With r2SCAN+U, we obtain for Ba2LaO6W (C2/m) an upper limit of the phonon spectrum of 781 cm-1, a first moment of the normalized phonon density of states of 261 cm-1, a first-moment Debye temperature of 501 K, a largest gap in the phonon spectrum of 63 cm-1, a zero-point vibrational energy (ZPVE) of 48.6 meV atom⁻¹ and a constant-volume specific heat (Cv, 298 K) of 0.305 J g⁻¹ K⁻¹.
With r2SCAN+rVV10, we obtain for Au2BaGeS2Se2 (C2) an upper limit of the phonon spectrum of 378 cm-1, a maximum ω_LO(Γ) of 378 cm-1, a first moment of the normalized phonon density of states of 152 cm-1, a first-moment Debye temperature of 292 K, a largest gap in the phonon spectrum of 33 cm-1 and a zero-point vibrational energy (ZPVE) of 28.3 meV atom⁻¹.
Calculations on ClNZr (R-3m) with r2SCAN+rVV10 yield an upper limit of the phonon spectrum of 738 cm-1, a maximum ω_LO(Γ) of 700 cm-1, a first moment of the normalized phonon density of states of 322 cm-1, a first-moment Debye temperature of 619 K, a largest gap in the phonon spectrum of 112 cm-1 and a zero-point vibrational energy (ZPVE) of 60.0 meV atom⁻¹.
Calculations on Cs4IrO4 (C2/m) with r2SCAN yield an upper limit of the phonon spectrum of 695 cm-1, a first moment of the normalized phonon density of states of 199 cm-1, a first-moment Debye temperature of 383 K, a largest gap in the phonon spectrum of 154 cm-1, a zero-point vibrational energy (ZPVE) of 37.1 meV atom⁻¹ and a constant-volume specific heat (Cv, 298 K) of 0.253 J g⁻¹ K⁻¹.
With r2SCAN, we obtain for triclinic NbO3Rb an upper limit of the phonon spectrum of 886 cm-1, a maximum ω_LO(Γ) of 880 cm-1, a first moment of the normalized phonon density of states of 318 cm-1, a first-moment Debye temperature of 611 K, a largest gap in the phonon spectrum of 36 cm-1 and a zero-point vibrational energy (ZPVE) of 59.2 meV atom⁻¹.
With r2SCAN, we obtain for Ca5Si3 (I4/mcm) (remark: may be too low, without LO-TO splitting) an upper limit of the phonon spectrum of 387 cm-1.
Calculations on MnMoO6Sr2 (I4/m) with r2SCAN+U yield an upper limit of the phonon spectrum of 783 cm-1, a first moment of the normalized phonon density of states of 310 cm-1, a first-moment Debye temperature of 595 K, a largest gap in the phonon spectrum of 0 cm-1, a zero-point vibrational energy (ZPVE) of 57.6 meV atom⁻¹ and a constant-volume specific heat (Cv, 298 K) of 0.478 J g⁻¹ K⁻¹.
Calculations on Cr5RbSe8 (C2/m) with r2SCAN (remark: may be too low, without LO-TO splitting) yield an upper limit of the phonon spectrum of 296 cm-1.
Calculations on Au2InGaO6 (C2/c) with r2SCAN yield an upper limit of the phonon spectrum of 768 cm-1, a maximum ω_LO(Γ) of 760 cm-1, a first moment of the normalized phonon density of states of 348 cm-1, a first-moment Debye temperature of 668 K, a largest gap in the phonon spectrum of 7 cm-1 and a zero-point vibrational energy (ZPVE) of 64.8 meV atom⁻¹.
With r2SCAN, we obtain for BaSrF4 (P4/mmm) an upper limit of the phonon spectrum of 365 cm-1, a maximum ω_LO(Γ) of 365 cm-1, a first moment of the normalized phonon density of states of 197 cm-1, a first-moment Debye temperature of 377 K, a largest gap in the phonon spectrum of 19 cm-1 and a zero-point vibrational energy (ZPVE) of 36.6 meV atom⁻¹.
Calculations on Ca2F2O2 (C2/m) with r2SCAN yield an upper limit of the phonon spectrum of 898 cm-1, a first moment of the normalized phonon density of states of 299 cm-1, a first-moment Debye temperature of 573 K, a largest gap in the phonon spectrum of 390 cm-1, a zero-point vibrational energy (ZPVE) of 55.6 meV atom⁻¹ and a constant-volume specific heat (Cv, 298 K) of 0.831 J g⁻¹ K⁻¹.
With r2SCAN, we obtain for Ag2CaP2Sr (P-3m1) an upper limit of the phonon spectrum of 304 cm-1, a maximum ω_LO(Γ) of 286 cm-1, a first moment of the normalized phonon density of states of 151 cm-1, a first-moment Debye temperature of 290 K, a largest gap in the phonon spectrum of 0 cm-1 and a zero-point vibrational energy (ZPVE) of 28.1 meV atom⁻¹.